1L-GeI2/1L-PdS2 by r²SCAN+rVV10 with HSE06 band edges (remark: this method failed a lab check: barrier for holes) -> hole barrier from the lower sheet into the upper 0.0795 eV